Calculated properties

1. CsRbCu2F6 (I422): MS2 (remark: doubtful: it includes the strain energy of another functional's geometry) formation energy referenced to the I4/mcm phases of CsCuF₃ and RbCuF₃ 7.000 meV per atom